Calculations on amorphous Ti₄₅Si₃₀O₂₅ (a-Ti₄₅Si₃₀O₂₅) (melt-quenched, atoms at rest) with LDA + Kubo-Greenwood on PBEsol geometries (remark: the same calculation in r2SCAN missed its lab check on glasses; a learned potential made the glass) yield a residual resistivity of 232 μΩ cm.
With r²SCAN + T-matrix and Boltzmann transport, we obtain for a Pb_{Ga} center in hexagonal GaN (charge -1, no free-carrier scattering, 1e20 defects/cm³) (remark: this method missed its lab check on dopants that give free carriers; the defect's scattering is probably a little low) a mean phonon-defect scattering rate from the force-constant change alone (1 THz) of 0.20 ns⁻¹, a mean phonon-defect scattering rate from the force-constant change alone (1.5 THz) of 1.2 ns⁻¹, a mean phonon-defect scattering rate from the force-constant change alone (2 THz) of 5.5 ns⁻¹, a mean phonon-defect scattering rate from the force-constant change alone (3 THz) of 170 ns⁻¹, a mean phonon-defect scattering rate from the force-constant change alone (4 THz) of 76 ns⁻¹ and a mean phonon-defect scattering rate from the force-constant change alone (6 THz) of 55 ns⁻¹.
Calculations on Ag on Zn's site next to Si on Zn's site in wurtzite ZnO in P63mc (charge +1, C1 symmetry, local vibrational mode: the 5th highest of 5, in a phonon gap) with r²SCAN (remark: its lab check passed, but had no case like this) yield an isotope shift of the harmonic wavenumber (³⁰Si in place of ²⁸Si at the defect's Si) of -0.9 cm-1.
Calculations on an O atom (bonded to 2 In and 1 Ga; 2.73 Å from the defect) at an O vacancy with one H 2.7 Å away (charge -1; as H on metal; the missing O was bonded to 4 In; the metals nearest to the vacant site are In at 1.9 Å, In at 2.3 Å, In at 2.6 Å, In at 2.7 Å and In at 2.8 Å) in non-crystalline In–Ga–Zn oxide with [In]:[Ga]:[Zn] = 3:1:1 with LAK on r²SCAN geometries (remark: such values missed their lab check; a learned potential made the glass; it may ionize in a larger cell; metals trap two of the electrons, and in HSE06 such forms are almost never as stable as charge +1) yield a quadrupole coupling C_Q of ¹⁷O of 5.05 MHz.
Calculations on the gas-phase dissociation Ti(NMe2)3(OSiH3)⁻ → Ti(NMe2)3 + SiH3O⁻ with ωB97M-V//ωB97X-D3(BJ) (remark: not checked against measurements) yield a dissociation energy at 0 K of 2.72 eV.
Calculations on planar-constrained hexagonal h-ZnO with 8.33% of the cations replaced by Ca (clamped to the wurtzite phase's (0001) plane at +3% biaxial strain, one quasi-random Zn44Ca4O48 cell) with r²SCAN+rVV10 yield a mean Bader charge of Zn of 1.30 e, a mean Bader charge of Ca of 1.52 e and a mean Bader charge of O of -1.32 e.
With HSE, we obtain for a Niᵢ center in 4H-SiC (4H polytype, charge +1, 1 unpaired electron) (remark: rough, as its electronic state depends on the k-points) a distance from Ni to Si (the nearest Si) of 2.22 Å, a stretching force constant between Ni and Si (the nearest Si) of 8.0 eV/Å², a distance from Ni to Si (the 2nd nearest Si) of 2.23 Å, a stretching force constant between Ni and Si (the 2nd nearest Si) of 7.3 eV/Å², a distance from Ni to Si (the 3rd nearest Si) of 2.24 Å and a stretching force constant between Ni and Si (the 3rd nearest Si) of 6.1 eV/Å².
With r²SCAN, we obtain for a Be_{Ti} center in Si3 Ti5 in #193 (the lowest of the inequivalent sites) (remark: not checked against measurements) a solution energy (against bulk Be and bulk Ti) of 1.87 eV.
Calculations on a freestanding (011)-oriented HfO₂ thin film 8 cation layers thick, cut from the ferroelectric orthorhombic Pca2_1 phase (polar axis c, with 1 × (NH2⁻ added on the positive face and H⁺ added on the negative face) per 37 Å² cell) with HSE06 on r²SCAN+rVV10 geometries (remark: not checked against measurements; the bare film is only metastable) yield an energy change from the bare film (per pair of charges put on the faces, taking up NH3, negative if favorable) of -2.133 eV.
With G0W0@ωB97X-D3(BJ)//ωB97X-D3(BJ), we obtain for gaseous Zn(OH)2 (name: dihydroxozinc) (remark: not checked against measurements) a binding energy of occupied level 8 (counted from the highest, with levels of like energy grouped) of 30.1 eV.
With HSE06 on r²SCAN geometries, we obtain for Ge-site Pt impurity at the 30-degree Shockley partial dislocation in Ge in #227 (Burgers vector 1/6⟨112⟩, line along ⟨110⟩, glide plane (111), core structure: glide set, with its core atoms paired along the line, one defect per 16.1 Å of line) (remark: the same calculation in r2SCAN missed its lab check in Si; an electronic state is unsure) a binding energy to the dislocation (positive if they attract, Fermi level 0.11 eV above the valence band) of 1.02 eV and a binding energy to the dislocation (positive if they attract, Fermi level 0.61 eV above the valence band) of 1.36 eV.
Calculations on an O atom (bonded to 2 In and 1 Ga; 2.98 Å from the defect) at interstitial H (charge -1; as H on metal; nearest metals In at 1.8 Å, In at 2.2 Å, In at 2.5 Å, Ga at 3.0 Å and Ga at 3.2 Å) in amorphous In-Ga oxide (In:Ga = 1:1) with r²SCAN (remark: not checked against measurements; a learned potential made the glass; usually not the lowest form at this charge; without the cell's charged background, about 0.2 eV higher per unit of positive charge; with the core hole its sign may differ) yield an initial-state O 1s binding-energy shift (relative to its element's mean in the defect-free film) of -0.35 eV and an initial-state O 1s binding-energy shift (relative to the same atom without the defect) of -0.28 eV.
Calculations on an O atom (bonded to H and C) of intact adsorbed HCOOH on clean Pt(111) (coverage 0.94 per nm²) with RPBE ΔSCF on r²SCAN+rVV10 geometries yield a core-level O 1s binding energy (from the Fermi level, calibrated to one measured line) of 533.00 eV.
With HISS, we obtain for Cl on O's site in amorphous In-Ga-Zn oxide (In:Ga:Zn = 3:2:1) (at an O site originally bonded to Zn at 2.01 Å, In at 2.04 Å, In at 2.10 Å) (remark: a learned potential made the glass; not checked against measurements; one site in one model) a Fermi level, counted upwards from the conduction band minimum, at which the ion takes two electrons and parts into a neutral O vacancy and a distant ion (charge +1) of 0.24 eV.
Calculations on the reaction Ge-S + HBr → Ge-Br + H-S of one molecule with one Ge-S bond in GeS₂ (amorphous) (at one 2.14 Å bond picked for a low product, with the attacked Ge bonded to 3 S, and the leaving S to 2 Ge at an angle of 104° to the bond) with r²SCAN+rVV10 (remark: this method missed its lab check on reaction energies; a learned potential made the glass; the molecule splits at another bond first; the attacked bond doesn't fully break) yield a free energy of reaction (each gas at 1 bar, 25 °C) of -0.56 eV, a free energy of reaction (each gas at 1 bar, 400 °C) of 0.02 eV and a free energy of reaction (each gas at 1 bar, 900 °C) of 0.75 eV.
With PBEsol ΔSCF on HSE06 geometries, we obtain for an O atom (bonded to 2 Si at 1.60 to 1.62 Å with an angle of 161°; 4.1 Å from the defect's centre; 1.9 Å into the amorphous SiO2 from the interface) at a Si dangling bond (backed by three Si, a centre of the Pb family) (charge 0; spin moment 1 μB; 1.1 Å into the Si from the interface) in a stack of SiO₂/Si(111) (model 2) (remark: atoms' shifts narrowly missed their lab check; one small model of the interface; the mean of any spin-split line) a core-level O 1s binding-energy shift (relative to the mean line inside the amorphous SiO2 without the defect) of -0.49 eV.
Calculations on a single Ru atom adsorbed on Ag(111) at a biaxial strain of −3% with r²SCAN+rVV10 (remark: this method missed its lab check on metal adatoms) yield an adsorption energy from the free atom (negative if bound) of -2.543 eV.
With r²SCAN, we obtain for a Ga atom (with a share of the trapped electrons; neighbours O at 1.90, 1.93 and 1.96 Å; nearest metal Ga at 2.43 Å; 1.86 Å from the defect) at an O vacancy holding one H (charge -1; as H on metal; the missing O was bonded to 3 Ga; nearest metals Ga at 1.9 Å, Ga at 1.9 Å, Ga at 2.0 Å, Ga at 2.6 Å and Ga at 3.2 Å) in a-Ga₂O₃ (remark: such values missed their lab check; a learned potential made the glass; metals trap two of the electrons) a quadrupole coupling C_Q of ⁷¹Ga of -32.7 MHz and a field-gradient asymmetry η of 0.37.
With r²SCAN, we obtain for an O atom (bonded to 3 Ga; 2.89 Å from the defect) at interstitial H (charge +1; as a hydroxyl; nearest metals Ga at 2.4 Å, Ga at 2.4 Å, Ga at 2.8 Å, Zn at 2.9 Å and Ga at 3.0 Å) in amorphous oxide of Ga and Zn in the atomic ratio 5:1 (remark: such values missed their lab check; a learned potential made the glass) a quadrupole coupling C_Q of ¹⁷O of 6.14 MHz and a field-gradient asymmetry η of 0.22.
With r²SCAN, we obtain for an In atom (bonded to 5 O; 3.77 Å from the defect) at interstitial H (charge -1; as a hydroxyl; nearest metals Zn at 2.6 Å, Zn at 2.7 Å, In at 3.0 Å, Ga at 3.5 Å and In at 3.8 Å) in amorphous InGaZnO4 of low density (4.75 g/cm³) (remark: not checked against measurements; a learned potential made the glass; the structure isn't a minimum in HSE06; metals trap two of the electrons, and in HSE06 such forms are almost never as stable as charge +1; includes a lasting rearrangement of the glass; without the cell's charged background, about 0.2 eV higher per unit of positive charge; with the core hole its sign may differ) an initial-state In 1s binding-energy shift (relative to its element's mean in the defect-free film) of 0.24 eV and an initial-state In 1s binding-energy shift (relative to the same atom without the defect) of 0.40 eV.
Calculations on substitutional W on the Ti site at the coherent C54 TiSi₂(001)/O-terminated α-quartz SiO₂(0001) interface (substituting for Ti 1.2 Å from the interface plane, one solute atom per 0.59 nm², matched at 1:1 surface cells, rotated by 0.1°, SiO2 strained by -2.9% and -3.4%, with a the shortest axis and c the longest) with r²SCAN (remark: not checked against measurements; an idealized interface, with no sites tried inside the SiO2) yield a segregation energy from a substitutional site in bulk TiSi2 (negative if bound) of 0.84 eV.
Calculations on the reaction Mg(C5H5)2(g) + H* → MgC5H5* + C5H6(g) (exchange with a surface group; the molecule's C atom bonds to the surface group's H atom, and the rest of the molecule stays on the surface) at a surface N atom on H-covered AlN(000-1) (H on three top atoms in four, 1.00 nm² cell) with r²SCAN+rVV10 yield a zero-point correction to the adsorption energy before reaction of -0.02 eV.
Calculations on fluorine substituting for oxygen in amorphous indium zinc oxide with In:Zn = 5:1 (at an O site originally bonded to In at 2.08 Å, In at 2.13 Å, In at 2.17 Å, In at 2.27 Å) with HISS (remark: a learned potential made the glass; not checked against measurements; one site in one model; includes a lasting rearrangement of the glass) yield a Fermi level, counted upwards from the conduction band minimum, at which the ion takes two electrons and parts into a neutral O vacancy and a distant ion (charge +1) of 0.78 eV.
Calculations on the protolytic elimination of H₂ from SiH₂I₂ + (CH₃)₃CNH₂ to form SiHI₂NHC(CH₃)₃ in the gas phase with CCSD(T)//ωB97X-D3(BJ) yield a reaction enthalpy at 298 K of -63.1 kJ/mol.
Calculations on the reaction O-Ga(NMe2)2* + NH3 → O-Ga(NH2)(NMe2)* + HNMe2 (co-reactant's ligand exchange; following O-H* + Ga(NMe2)3 → O-Ga(NMe2)2* + HNMe2; the grafted Ga is bonded to one O and one OH of the surface) on α-cristobalite SiO₂(101) with a single-silanol surface concentration of 4.9 × 10¹⁴ cm⁻² (1.63 nm² cell) with r²SCAN+rVV10 (remark: the saddle covers only a later part of the step; so low a frequency is only rough) yield a lower bound on the transition state's imaginary frequency of 100 cm-1.
Calculations on the Langmuir-Hinshelwood step hfac* + N₂H₄* → Hhfac* + NH₂NH* on Ir(100) (Hhfac: hexafluoroacetylacetone (enol), hfac: hexafluoroacetylacetonate) with r²SCAN+rVV10//rev-vdW-DF2 (remark: not checked against measurements) yield a reaction energy (each species adsorbed separately) of -0.28 eV.
With HSE06 ΔSCF on r²SCAN+rVV10 geometries, we obtain for a surface Ga atom (bonded to 3 As, and to N of the adsorbate; 0.6 Å below the adsorbate-free surface's top heavy atom) beside intact adsorbed N2H4 on bare In0.5Ga0.5As(110) (coverage 0.69 per nm²) (remark: its lab check passed, but had no case like this; the alloy is an ordered stand-in) a core-level Ga 2p3/2 binding-energy shift (relative to the substrate's own line) of -0.02 eV.
With LAK on r²SCAN geometries, we obtain for F-43m AlAs containing 6.8×10²⁰ cm⁻³ of Cd_Al defects (3.12% of Al sites) (periodic array of neutral dopants, at the undoped r2SCAN lattice, no spin-orbit coupling) (remark: the same calculation in HSE06 missed its lab check) an optical effective mass (undoped host with as many holes in rigid bands) of 0.568 m_e and a unscreened plasma energy (undoped host with as many holes in rigid bands) of 1.29 eV.
With HSE, we obtain for a nearest-neighbor V_{O}–Sr_{Hf} pair in ordered Hf₀.₅Zr₀.₅O₂ in #7 (polar orthorhombic phase, Hf and Zr in alternate (001) planes, charge -1, spin 1/2, on the O site with 2 Hf and 1 Zr at a mean 2.11 Å, about C1 symmetry, nucleus: O with 2 Hf at 2.09 to 2.33 Å and 2 Zr at 2.16 to 2.24 Å, 2.24 Å from the atom with the most spin) an isotropic ¹⁷O hyperfine coupling a of -15.2 MHz, an axial ¹⁷O hyperfine coupling b (A∥ = a + 2b) of -4.89 MHz, a net spin on the atom (in its Voronoi cell) of 0.080 electrons, a net s spin on the atom (in its PAW sphere) of 0.002 electrons and a net p spin on the atom (in its PAW sphere) of 0.018 electrons.
With rev-vdW-DF2, we obtain for an ordered monolayer of the carboxylic acid C7H6O2 (R-COOH → RCOO* + H*, R = phenyl, H* on a surface anion) on unmodified RuO₂ (110) surface (remark: this kind of calculation missed its lab check; r2SCAN+rVV10's magnetism here may be an artefact; at one density or more, not every molecule is bonded to the surface; at one density or more, protons moved, so the layer isn't quite the equation's product; at one density or more, without spin, though the layer may be magnetic) a packing density with the lowest energy per molecule (out of 2.55, 3.4 and 5.1) of 2.55 molecules/nm².
With r²SCAN on HSE06 geometries, we obtain for a nearest-neighbor N_{O}–Hf_{La} pair in A-La₂O₃ (charge +1, spin 1/2, on the O site with 6 La at a mean 2.73 Å, about C1 symmetry, nucleus: N with 1 Hf at 2.32 Å, 1 O at 2.63 Å and 5 La at 2.65 to 3.28 Å, part of the defect and with the most spin) (remark: this charge is never the stable one) a quadrupole coupling eQVzz/h of ¹⁴N of 5.52 MHz and a net spin on the atom (in its Voronoi cell) of 0.835 electrons.
With r²SCAN, we obtain for an O atom (neighbours Zn at 1.92 Å (which has 4 O), In at 2.05 Å (5 O), In at 2.15 Å (6 O); 3.11 Å from the defect) at an O vacancy holding two H (charge 0; as two H on metals; the missing O was bonded to 2 Ga and 1 Zn; nearest metals Ga at 1.6 Å, Ga at 2.1 Å, Zn at 2.1 Å, Ga at 3.2 Å and In at 3.5 Å) in non-crystalline In–Ga–Zn oxide with [In]:[Ga]:[Zn] = 10:1:1 (remark: not checked against measurements; a learned potential made the glass; includes a lasting rearrangement of the glass; with the core hole its sign may differ) an initial-state O 1s binding-energy shift (relative to its element's mean in the defect-free film) of -0.34 eV and an initial-state O 1s binding-energy shift (relative to the same atom without the defect) of -0.76 eV.